DFT results

- adsorbate-free Ir(111) surface, ordered monolayer of the amine C12H27N (R-NH2 → RNH2*, R = dodecyl), 3.93 molecules per nm², 1 per cell: r2SCAN+rVV10 on rev-vdW-DF2 geometries (remark: this kind of calculation missed its lab check; such changes were mostly too negative) work-function modification Δϕ due to the coating -3.15 eV
- unpassivated (110) face of rutile-structured SnO$_2$, ordered monolayer of the carboxylic acid C9H18O2 (R-COOH → RCOO* + H*, R = octyl, H* on a surface anion), 4.66 molecules per nm², 2 per cell: optB88-vdW on rev-vdW-DF2 geometries (remark: this kind of calculation missed its lab check; sensitive to the slab's thickness; such changes were mostly too negative; not every molecule is bonded to the surface; protons moved, so the layer isn't quite the equation's product) vacuum level shift ΔE$_{vac}$ on coating, excluding band bending -2.16 eV
- α-Al$_2$O$_3$ (surface orientation (1$\bar{1}$02), no adsorbates), ordered monolayer of the amine C8H19N (R-NH2 → RNH2*, R = octyl), 4.11 molecules per nm², 1 per cell: BEEF-vdW on rev-vdW-DF2 geometries (remark: this kind of calculation missed its lab check; such changes were mostly too negative) vacuum level shift ΔE$_{vac}$ on coating, excluding band bending -2.17 eV
- clean wz-ZnO(10$\bar{1}$0) surface, ordered monolayer of the carboxylic acid C7HF5O2 (R-COOH → RCOO* + H*, R = pentafluorophenyl, H* on a surface anion), 2.39 molecules per nm², 2 per cell: r2SCAN+rVV10 on rev-vdW-DF2 geometries (remark: this kind of calculation missed its lab check; such changes were mostly too negative) vacuum level shift ΔE$_{vac}$ on coating, excluding band bending -0.07 eV
- bare tetragonal SrTiO3(001), TiO2-ended, ordered monolayer of the sulfonic acid C4H10O3S (R-SO3H → RSO3* + H*, R = butyl, H* on a surface anion), 2.2 molecules per nm², 2 per cell: optB88-vdW on rev-vdW-DF2 geometries (remark: this kind of calculation missed its lab check; such changes were mostly too negative) vacuum level shift ΔE$_{vac}$ on coating, excluding band bending -0.10 eV